Formula; Case; Functional; Remark; Binding energy (positive if bound) relative to 2 separate atoms of interstitial H 5.2 Å into the amorphous Al2O3, Fermi level at the VBM of amorphous InGaZnO4 [eV]; BE (positive if bound) vs. 2 separate interstitial H 5.2 Å into a-Al2O3, E_F at the a-InGaZnO4 gap centre [eV]; E_bind (>0 if bound) with respect to 2 separate H_i at 5.2 Å inside a-Al2O3, E_F at the a-InGaZnO4 conduction-band minimum [eV]
an O vacancy with added 2 H near the interface of amorphous Al2O3 on amorphous InGaZnO4; 0.6 Å into the amorphous Al2O3 from interface 1; r²SCAN; "one site in one model; a lower structure may be missing; the passivant doesn't stay bonded at the defect; not checked against measurements"; -0.33; -0.33; -0.33